DFT results

Formula  Space group  System  Functional  Remark  Result
triclinic Y3BiO7(010) surface  P-1  terminated by 3 O, with Y beneath, from the bulk band edges  r²SCAN  -  ionization potential 6.33 eV
KTi5Se8  C2/m  (40-1) surface, ending in Se over Ti  r²SCAN  -  workfunction 4.84 eV
low quartz (SiO2)  -  (C_Si–Zr_Si) defect complex  PBE0  -  Eb for (C_Si-Zr_Si)^+1 from C_Si^+1 + Zr_Si^0 (positive if bound) 1.02 eV; Eb for (C_Si-Zr_Si)^0 from C_Si^0 + Zr_Si^0 (positive if bound) 0.66 eV; Eb for (C_Si-Zr_Si)^-1 from C_Si^0 + Zr_Si^-1 (positive if bound) 1.74 eV
monoclinic LuNbO4  P2/c  Vac_Lu  HSE06  -  charge-state transition level (−1/−3) referenced to the VBM 1.49 eV; charge-state transition level (−1/−3) under the CBM 3.48 eV
YAlCO  P63mc  (11-20) surface, ending in YAlCO over YAlCO, from the bulk band edges  r²SCAN  -  ionization potential 3.62 eV
rhombohedral Ca4RuO6  R-3c  -  r²SCAN  -  calculated direct band gap 0.53 eV
monoclinic LaAs2  Cc  O_As, crystallographic site 4a located at 0.2, 0.38, 0.1  r2SCAN with HSE06 band edges  -  E_ZPL (electron capture, initial charge 0) 0.68 eV; reorganization energy for electron capture by the q = 0 defect 0.45 eV; mean phonon energy Eph for capture of an electron by the 0 charge state 13 meV; S (Huang–Rhys, lower bound) for e⁻ capture at q = 0 34.8; classical barrier for nonradiative electron capture in the 0 charge state 0.03 eV
orthorhombic Ba2Y(CO3)2F3  Pbcn  F_O, Wyckoff 8d, x = 0.09, y = 0.48, z = 0.89, optimal growth conditions for forming this defect  r2SCAN with HSE06 band edges  further charges may be stable  E_f(q = +1, EF = E_VBM) -1.38 eV; E_f(q = 0, EF = E_VBM) 2.60 eV; E_f(q = -1, EF = E_VBM) 6.47 eV
tetragonal CrNbF6(110) surface  I4/mmm  terminated by a half layer of F, with CrNbF4 beneath  r2SCAN+U  -  displacement of surface fluorine atoms away from the middle of the slab -0.08 Å
trigonal Na2Pd(OH)6  P-3  -  r2SCAN+rVV10  -  cell volume per atom 8.6 Å³ per atom
orthorhombic TiSn3O8(010) surface  Immm  terminated by 2 O, with TiSn3O4 beneath  r²SCAN  -  displacement of surface oxygen atoms away from the middle of the slab 0.05 Å
BaAl2Si2O8  C2/c  (11-1) surface, ending in AlSi over 2 O, from the bulk band edges  HSE06  -  ionization potential 7.57 eV
tetragonal CdP2  I4122  O_P  r2SCAN with HSE06 band edges  -  charge-state transition level (+1/−1) referenced to the VBM 1.19 eV; charge-state transition level (+1/−1) under the CBM 0.18 eV
monoclinic Ba2Mg2P3(100) surface  C2/m  Ba-terminated, with P beneath  r2SCAN+rVV10  -  γ_surf 0.76 J/m2
SrMoO4  P21/c  La on Sr's site  r2SCAN with HSE06 band edges  further charges may be stable  number of singly occupied orbitals in the +1 charge state 0.00; number of singly occupied orbitals in the 0 charge state 1
orthorhombic Ba2ZnBi2  Ibam  Vac_Zn, under the most favorable growth conditions for the defect  r2SCAN+rVV10 with HSE06 band edges  -  E_f(q = 0, EF = E_VBM) 0.65 eV; E_f(q = -1, EF = E_VBM) 0.66 eV; E_f(q = -2, EF = E_VBM) 0.71 eV
hexagonal CdS  P63mc  Dy_Cd, under growth conditions most conducive to the defect, on the 2a site at (0, 0, 0)  r2SCAN+rVV10 with HSE06 band edges  -  E_f(q = +1, EF = E_VBM) -0.78 eV; E_f(q = 0, EF = E_VBM) 1.38 eV
C14 MgCo2(10-10) surface  P63/mmc  Mg2Co-terminated, with 2 Co beneath  r²SCAN  -  workfunction 3.77 eV
Y0.967Ru0.033N  Fm-3m  random alloy  HSE06  -  calculated energy gap 0.84 eV
tetragonal Ti5GaSb2(101) surface  I4/mcm  Ti-terminated, with Sb beneath  r²SCAN  -  displacement of surface titanium atoms away from the middle of the slab -0.30 Å
tetragonal Mg4RhPd(100) surface  P4/mmm  terminated by a half layer of Mg2Rh, with Mg2Pd beneath  r²SCAN  -  γ_surf 1.40 J/m2
orthorhombic perovskite SrHfO3(001) surface  Pnma  terminated by 2 O, with O beneath  r²SCAN  -  energy of occupied surface states above the valence band maximum 0.36 eV; onset of empty surface states below the bulk CB edge 0.11 eV; mean tensile surface stress (τ11 + τ22)/2 1.4 N/m
cubic IrSn2(100) surface  Fm-3m  terminated by a half layer of Ir, with 2 Sn beneath  r²SCAN  -  γ_surf 1.38 J/m2
tetragonal Eu5Pb3(100) surface  I4/mcm  Eu-terminated, with Pb beneath  r²SCAN  -  γ_surf 0.88 J/m2